Task: estimate the DFT (r2SCAN) result for a Zn atom (neighbours O at 1.93, 1.96, 1.97 and 2.05 Å; nearest metal Zn at 3.08 Å; 2.43 Å from the defect) at interstitial H (charge +1; as a hydroxyl; nearest metals Zn at 2.4 Å, Zn at 2.5 Å, Zn at 2.6 Å, Zn at 2.7 Å and In at 2.7 Å) in amorphous InZnO_x (In/Zn = 1/2) (remark: not checked against measurements; a learned potential made the glass; without the cell's charged background, about 0.2 eV higher per unit of positive charge; with the core hole its sign may differ).
Answer: Zn 1s binding energy shift in the initial-state approximation, relative to the Zn mean in the pristine film 0.05 eV and initial-state contribution to the Zn 1s binding energy shift, referenced to the same atom with no defect present 0.29 eV

Task: estimate the r2SCAN ΔSCF on r2SCAN+rVV10 geometries result for a Cl atom (bonded to Cl) of intact adsorbed Cl2 on hydroxylated (001) face of monoclinic-phase HfO<sub>2</sub> bearing 7.6 bridging OH groups per square nanometer (coverage 0.95 per nm²) (remark: its lab check passed, but had no case like this; less sure, as electrons probably drifted into a level that the hole pulls down).
Answer: Cl 2p3/2 core ionization energy (relative to the vacuum level of the surface with no adsorbate, calibrated using one experimental peak) 204.63 eV